Calculated properties

At the hybrid DFT (HSE06) level, cubic FeRuScZr [F-43m] ((001) in-plane biaxial strain of -2.25%, no out-of-plane cell relaxation) shows a calculated energy gap of 0.00 eV. At the DFT (LDA) level, trigonal aluminium monotelluride [P-3m1] shows a lowest ω_opt(Γ) (< 0 if imaginary) of 47.93 cm^-1.